Task: estimate the PBEsol result for hcp Gd in P6₃/mmc.
Answer: net moment 7.63 μB/atom
In experiments on Gd (P63/mmc), the saturation moment per atom is 7.55 μB (bulk).